r²SCAN on r²SCAN+rVV10 geometries run on (0001) face of ruthenium with 25% of its hcp hollows filled by oxygen in a 2×2 superstructure, surface Ru atom (bonded to H, O and 9 Ru; 1.1 Å below the adsorbate-free surface's top heavy atom; one of 2 alike) beside reacted H2Se (split into HSe (on Ru) and H (on Ru)), adsorption density 0.99 nm⁻² (remark: other products may be lower) finished: net Bader charge of the ruthenium atom in the ground state = 0.27 e, final-state Bader charge of Ru, including the core-hole charge = -0.05 e